Calculated properties

- gas-phase dissociative electron attachment e⁻ + WO2H(OiPr) → W(O)H(OiPr)⁻ + O: ωB97M-V//ωB97X-D3(BJ) (remark: not checked against measurements) 0 K thermochemical threshold energy 6.21 eV
- amorphous multicomponent oxide with In, Ga and Zn cations in a mole ratio of 1:2:1, In atom (neighbours O at 2.11, 2.13, 2.17, 2.17, 2.23 and 2.36 Å; nearest metal Zn at 2.92 Å; 5.3 Å from the defect) at an O vacancy (charge +1; the missing O was bonded to 2 In and 1 Ga; nearest metals Ga at 1.9 Å, In at 2.2 Å, In at 2.3 Å, Zn at 2.9 Å and In at 3.7 Å): LAK on r2SCAN geometries (remark: a learned potential made the glass; this form is never the stable one in HSE06) atomic s spin population ρs in the PAW sphere 0.002 electrons, spin-up minus spin-down p occupancy of the atom's PAW sphere 0.002 electrons, d component of the site-projected spin magnetisation (PAW sphere) 0.001 electrons
- hexagonal CdSe, O(i) center, chemical potentials referenced to the elemental phases: rev-vdW-DF2 with HSE06 band edges (remark: a lower state may be missing; not checked against measurements) defect formation energy at mid-gap 0.07 eV, defect charge state q (EF at midgap) 0.00 e
- dissociative electron attachment to gas-phase NbFCl yielding Cl⁻ and NbF: PBE0-D3(BJ)//ωB97X-D3(BJ) (remark: not checked against measurements) 0 K thermochemical threshold energy 1.53 eV
- AlCl3 on θ = 0.25 ML O (fcc hollows, 2×2) on Pt(111), molecular adsorption, coverage 0.94 nm⁻²: rev-vdW-DF2 shortest Al(adsorbate)-O(surface) bond length 1.82 angstrom
- CH3CH2C* on mixed Ru/Si-terminated RuSi(110) (CsCl structure): optB88-vdW//rev-vdW-DF2 (remark: the same calculation in rev-vdW-DF2 missed its lab check) E_f (vs. CH4(g), H2(g)) 2.44 eV
- amorphous WO3 with 4.1 × 10¹⁴ OH/cm² (model of W native oxide), reaction [C4H12NSi]H* + Hf(NMe2)4 → [C4H12NSi]Hf(NMe2)3* + HNMe2 (Hf(NMe2)4 = tetrakis(dimethylamido)hafnium) at a full inhibitor layer of bis(dimethylamino)dimethylsilane (bound by SiMe2(NMe2)2 + 2 H* → SiC4H13N* + C2H7N; 2.0 per nm²), lateral cell area: 1.46 nm²: rev-vdW-DF2//r2SCAN+rVV10 (remark: not checked against measurements; a structure isn't fully relaxed; from a constrained structure, not a true saddle; one patch of a glass that a learned potential made; other bonds change too; the reference layer relaxed to a lower form) transition-state energy relative to the separated reactants 0.69 eV
- 2×2 Al adatom structure of clean AlN(0001), reaction GaH(g) → GaH* (adsorption of a growth species), 1.00 nm² slab cell: r2SCAN+rVV10 (remark: not checked against measurements; includes a rearrangement of the surface) E_ads (negative for exothermic adsorption) -3.14 eV